First-principles data

1. interstitial hydrogen in amorphous indium tin oxide (In:Sn = 5:1): HSE06 (relaxed in HSE06) (remark: a learned potential made the glass; not checked against measurements; some of its traps are shallow in r2SCAN, and may ionise in a larger cell) standard deviation over sites of the energy as a hydroxyl beside two trapped electrons less that as a hydride (charge -1) 0.50 eV
2. H at an interstitial site of a-InGaSnZnO (In:Ga:Sn:Zn = 2:1:1:2): r²SCAN (remark: a learned potential made the glass; not checked against measurements; some of its traps are shallow in r2SCAN, and may ionise in a larger cell) standard deviation over sites of the energy as a hydroxyl beside two trapped electrons less that as a hydride (charge -1) 0.41 eV
3. interstitial hydrogen in amorphous gallium tin oxide (Ga:Sn = 1:1): HSE06 (remark: a learned potential made the glass; not checked against measurements; some of its traps are shallow in r2SCAN, and may ionise in a larger cell) standard deviation over sites of the energy as a hydroxyl beside two trapped electrons less that as a hydride (charge -1) 0.45 eV